Calculated properties

## θ-alumina (space group No. 12), aluminum–oxygen divacancy, charge 0, spin 1/2, on the Al site with 4 O at a mean 1.77 Å and the O site with 3 Al at a mean 1.83 Å, about Cs symmetry, nucleus: Al with 4 O at 1.73 to 1.80 Å, 3.21 Å from the atom with the most spin
PBEsol on HSE06 geometries results
remark: the sign means little, as η is near 1
quadrupole coupling constant C_Q(²⁷Al): -5.03 MHz